When Ag1 F1 S1 Sr1 in P4/nmm, no. 129 is calculated with r2SCAN, from the elastic constants, the compressional wave speed in the polycrystal is 4.44 km s⁻¹, the vt (polycrystal) is 2.42 km s⁻¹ and the Debye characteristic temperature from elastic data is 300 K.